Computed values

We ran DFT (r2SCAN) on a neutral N interstitial in YbGa2Al2 (I4/mmm) (25-atom cell, from the pure elements) (remark: doubtful) and found that its defect formation energy is -0.08 eV.